Simulation summary

Calculations on the Σ29 (423)[11-2] symmetric tilt grain boundary in rock-salt TiN with PBEsol (remark: not checked against measurements) yield a work of separation of 3.40 J/m2.
Calculations on the Σ59 (553)[1-10] symmetric tilt grain boundary in fluorite CoSi2 with RPBE (remark: not checked against measurements; may include another fault beside the boundary; a lower structure may exist; may depend on the cell's size) yield a work of separation of 2.10 J/m2.
Calculations on the fcc Au grain boundary (Σ13, symmetric tilt, rotation axis [001], GB plane (320)) with PBEsol (remark: not checked against measurements) yield a work of separation of 2.10 J/m2.
With HSE06, we obtain for the Σ77 (645)[11-2] symmetric tilt grain boundary in diamond-cubic Si (remark: not checked against measurements; may depend on the cell's size) a work of separation of 2.42 J/m2.
Calculations on the bcc W symmetric tilt GB (Σ57, rotation axis [1-10], GB plane (774)) with RPBE (remark: not checked against measurements) yield a work of separation of 4.22 J/m2.
With PBEsol, we obtain for the Σ11 (441)/(-2-25)[1-10] asymmetric tilt grain boundary in CsCl-type RuAl (remark: not checked against measurements) a work of separation of 3.97 J/m2.
With PBEsol, we obtain for the Σ99 (557)[1-10] symmetric tilt grain boundary in fcc Rh (remark: not checked against measurements) a work of separation of 4.02 J/m2.
Calculations on the fcc Ir(111) / 6.9 N atoms per nm² / fcc Ir(111) junction (listed from the bottom up, close-packed rows parallel, the two leads aligned) with r2SCAN (remark: this method missed its lab check; an idealized interface) yield a W_sep at the weakest cut of 2.73 J/m2.
With PBEsol, we obtain for the (21-31) twin in WC-type MoP (remark: not checked against measurements) a work of separation of 3.63 J/m2.
Calculations on the (50-52) twin in WC-type TaN with RPBE (remark: not checked against measurements; a lower structure may exist) yield a work of separation of 2.71 J/m2.
With RPBE, we obtain for the Σ11 (110) twist grain boundary in fcc Al (remark: not checked against measurements; the cut leaves faces that lie above the crystal's plain ones) a work of separation of 1.40 J/m2.
With r2SCAN, we obtain for the C11b MoSi₂(110)/C11b MoSi₂(110) interface containing 2.8 × 10¹⁴ Cl atoms/cm² (listed from the bottom up, close-packed rows parallel) (remark: this method missed its lab check; an idealized interface; the parted faces rebuild; it has moments that may be an artifact) a W_sep at the weakest cut of 2.53 J/m2.
Calculations on the [1-10] symmetric tilt grain boundary with (332) boundary plane in C11b WSi₂ with r2SCAN (remark: not checked against measurements) yield a work of separation of 3.11 J/m2.
Calculations on the Σ3 [1-10] asymmetric tilt grain boundary with boundary planes (77-2) and (1 1 10) in bcc Mo with RPBE (remark: not checked against measurements) yield a work of separation of 4.45 J/m2.
With r2SCAN, we obtain for the Σ85 (920)[001] symmetric tilt grain boundary in fcc Cu (remark: not checked against measurements) a work of separation of 2.77 J/m2.
Calculations on CsCl-type NiAl(110) with 6.9 N/nm² at its interface with another CsCl-type NiAl(110) (listed from the bottom up, close-packed rows parallel) with r2SCAN (remark: this method missed its lab check; an idealized interface; a lower structure may exist) yield a W_sep at the weakest cut of 2.74 J/m2.
Calculations on the Σ11(332)[1-10] STGB in bcc Ta with RPBE (remark: not checked against measurements) yield a work of separation of 3.89 J/m2.
Calculations on the Σ83 (735)[11-2] symmetric tilt grain boundary in rock-salt TaC with PBEsol (remark: not checked against measurements) yield a work of separation of 4.43 J/m2.
With r2SCAN, we obtain for the Σ43 (335)[1-10] symmetric tilt grain boundary in rock-salt TiC (remark: not checked against measurements) a work of separation of 5.06 J/m2.
With PBEsol, we obtain for the (11-23) twin boundary of WC (WC structure) (remark: not checked against measurements) a work of separation of 5.44 J/m2.
Calculations on the (10-12)[1-210] symmetric tilt grain boundary in hcp Os with RPBE (remark: not checked against measurements) yield a work of separation of 5.59 J/m2.
With RPBE, we obtain for the (10-14)[1-210] symmetric tilt grain boundary in hcp Ru (remark: not checked against measurements) a work of separation of 3.86 J/m2.
With RPBE, we obtain for Re (hcp) bicrystal with a (20-25) symmetric tilt boundary, rotation axis [1-210] (remark: not checked against measurements; a lower structure may exist; the work of separation may be too high; may not be converged) a work of separation of 5.12 J/m2.
Calculations on the Σ7 (41-50)[0001] symmetric tilt grain boundary in hcp Hf with RPBE (remark: not checked against measurements; a lower structure may exist; the work of separation may be too high; may not be converged; may depend on the cell's size; the boundary is a wide layer) yield a work of separation of 2.90 J/m2.